Simulation summary

When C on In's site in zinc-blende InP (F-43m) (charge +1, no free-carrier scattering, 1e20 defects/cm³) is calculated with HSE06 (partly with r2SCAN force constants) + T-matrix and Boltzmann transport (remark: the same calculation in r2SCAN missed its lab check on dopants that give free carriers), the lattice thermal conductivity κ_L at 300 K in the mass-only approximation for defect scattering is 36.9 W/m-K. We ran r2SCAN-D4//ωB97X-D3(BJ) on the gas-phase dissociative ionization e⁻ + FeCpH(CO)2 → FeCpH(CO) + CO⁺ + 2 e⁻ (remark: not checked against measurements; the double hybrid and the other functionals disagree) and found that its thermochemical threshold at 0 K is 16.11 eV.